First-principles data

DFT (r2SCAN) gives the (0001) Pt$_{2}$B surface (P6$_{3}$/mmc) (Pt-terminated, with B beneath) an electron work function of 5.3 eV.